First-principles data

We ran DFT-PBEsol on a Sn atom occupying a Pb lattice site in K2PbSeTe in P-1, triclinic (1 out of 6) (remark: doubtful: it relaxed to a cell whose proportions differ from the given one's by over 8%) and found that its calculated widest gap near the Fermi level is 1.051 eV and its calculated gap between filled and empty levels is 1.051 eV.
When the (10-11) surface plane of MgNi2In4 in R-3m, rhombohedral (slab thickness = 7.4 Å) is calculated with DFT-PBEsol, the surface energy is 0.9 J/m2.
When the (110) surface of ZnHfN2 in I-42d (8.3 Å film) is calculated with EV93, the electron affinity is 2.4 eV.
We ran DFT (r2SCAN) on MgCd2ZnS4 in I-4, tetragonal and found that its lattice constant a is 5.708 Å and its lattice constant c is 11.34 Å.
When Au2Cu2Sn3Bi in P3m1, trigonal is calculated with hybrid DFT (HSE06) (remark: doubtful: it includes the strain energy of another functional's geometry), the formation energy is -0.1 eV/atom.
We ran BEEF-vdW on the (110) surface plane of TiNb2Cu in P4mm, tetragonal (slab thickness = 4.6 Å) (remark: doubtful: it includes the strain energy of another functional's geometry) and found that its surface energy is 2.0 J/m2.
We ran hybrid DFT (HSE06) on the (110) surface plane of Mo3Cr in P4/mmm, tetragonal (slab thickness = 4.3 Å) and found that its work function is 4.5 eV.
When the (110) surface plane of Sr3Bi2O in Cmcm, orthorhombic (slab thickness = 11.3 Å) is calculated with DFT (r2SCAN), the calculated band gap is 0.0 eV.
When the (110) surface plane of Ag2BiSbSe4 in Imma, orthorhombic (slab thickness = 14.3 Å) is calculated with HSE12s, the calculated band gap is 0.8 eV.
When a neutral Au vacancy (site 2 of 4) in Mg2MnAu9 in P4/mmm (24-atom cell) is calculated with PBEsol+DMFT (remark: doubtful: differences from other cells or methods may come from unequal k-meshes, smearings or other settings), the largest lasting moment of a d shell in the paramagnet is 3.842 μB and the largest instantaneous moment of a d shell is 3.904 μB.
When the (11-20) surface plane of V3CoNi2Si3 in P3m1, trigonal (slab thickness = 5.6 Å) is calculated with r2SCAN+rVV10, the work function is 4.5 eV.
When the (11-20) surface plane of PtAg2Cu3 in R3m, rhombohedral (slab thickness = 4.1 Å) is calculated with DFT (r2SCAN), the density of states within about 0.2 eV of the Fermi level is 0.516 states/eV per atom.
When a neutral N monovacancy (next to 3 Ti, 2 V and 1 Zr) in ZrTi4VN6 in P1, triclinic (cell size N_atoms = 36) is calculated with hybrid DFT (HSE06), the density of states within about 0.4 eV of the Fermi level is 0.319 states/eV per atom.
When Al3GaGe2O10 in Cm, monoclinic is calculated with TM (remark: doubtful: it includes the strain energy of another functional's geometry), the energy of mixing from Ga2GeO5 and Al2GeO5 in the Cmcm structure is 5.879 meV/atom.
When the (110) surface of TlCu3Se2 in C2/m (11.1 Å film) is calculated with DFT (LDA) (remark: doubtful: it includes the strain energy of another functional's geometry), the surface energy is 0.6 J/m2.
We ran PET-OMat-S (machine-learned potential) on Si substituting for P in In2GaPAs2 in P1 (1 in 6) and found that its substitution energy is 1.3 eV.